Computed values

| Compound | Symmetry | System | measured | Theory | Calculated electronic band gap [eV] |
|---|---|---|---|---|---|
| hexagonal CaMgSbH | P-6m2, hexagonal | - | - | HSE06 | 1.57 |
| tetragonal Ca2MgGa7 | P-4m2, tetragonal | - | - | PBEsol | 0.00 |
| monoclinic InSeH | Pm, monoclinic | - | - | MS0 | 1.80 |
| monoclinic KInS2 | C2, monoclinic | - | - | M08-HX | 4.73 |
| monoclinic ordered ScFeSi0.75Ge0.25 | Pm, monoclinic | - | - | r²SCAN+rVV10 | 0.00 |
| trigonal ordered Cd0.5Hg0.5Se0.25Te0.75 | P3m1, trigonal | 4 + 4 superlattice | - | HSE06 | 0.19 |
| Mo2AsP | Pmm2 | 2 + 2 superlattice | - | OFR2 | 0.00 |
| zinc-blende CdSe | F-43m, cubic | - | band gap 1.7 eV (zincblende, 300 K) | LDA | 0.40 |